Calculations on Y5Sb3 in No. 62 with r2SCAN+rVV10 yield a volume of 28 A^3/atom. With r2SCAN+rVV10, we obtain for C20H15N2OP in P-1 a volume of 10 A^3/atom. Calculations on InRh3Nb2 in No. 123 with DFT-r2SCAN yield a volume of 16 A^3/atom. With DFT-r2SCAN, we obtain for La2ZnIn in Pmm2 a volume of 28 A^3/atom. Calculations on Zn2Y2Si3 in No. 63 with DFT-r2SCAN yield a volume of 18 A^3/atom. With DFT-r2SCAN, we obtain for AlIrTiMg in No. 216 a volume of 15 A^3/atom. With r2SCAN+U, we obtain for Am2CrO4 in No. 139 a volume of 13 A^3/atom. Calculations on Sc4LaSe6 in No. 63 with DFT-r2SCAN yield a volume of 23 A^3/atom. With DFT-r2SCAN, we obtain for Ni6ScB4 in No. 121 a volume of 9 A^3/atom. Calculations on InPdTi2 in No. 11 with DFT-r2SCAN yield a volume of 17 A^3/atom. With DFT-r2SCAN, we obtain for Pb3NiZr5 in No. 193 a volume of 22 A^3/atom. Calculations on Y4GeAs2S in No. 10 with DFT-r2SCAN yield a volume of 24 A^3/atom. Calculations on GaAg2KF6 in No. 14 with DFT-r2SCAN yield a volume of 15 A^3/atom. Calculations on Mn8MgSi10O30 in No. 1 with r2SCAN+U yield a volume of 12 A^3/atom. With DFT-r2SCAN, we obtain for AgCu2Y3 in No. 123 a volume of 22 A^3/atom. With DFT-r2SCAN, we obtain for Mg2Sc3 in No. 123 a volume of 24 A^3/atom.